Q: What does r2SCAN meta-GGA give for amorphous AlYO3/Si (remark: a learned potential made the glass; this method failed its lab check)?
A: The ρ (insulator) is 4.063 g cm⁻³ and the insulator ε_∞ is 3.221.

Task: estimate the r2SCAN+rVV10 result for the rhombohedral InSe(0001)/hexagonal MoS2(0001) interface.
Answer: W_sep 0.24 J m⁻², shortest interfacial contact distance 3.38 angstrom and interfacial dipole energy 0.03 eV

Task: estimate the r2SCAN+rVV10 result for the triclinic HfZrO4(110)/Ir(111) interface (remark: this method missed its lab check).
Answer: out-of-plane static permittivity of the film's bulk crystal 20.2 and surface-normal component of the film material's bulk electronic dielectric tensor 4.84

Q: What does r2SCAN+rVV10 with HSE06 band edges give for the Tm2O3(110)/ErNiSb(110) interface (remark: 4f levels left out)?
A: The valence band offset of the film with respect to the substrate is -3.89 eV and the conduction band offset of the film with respect to the substrate is 1.35 eV.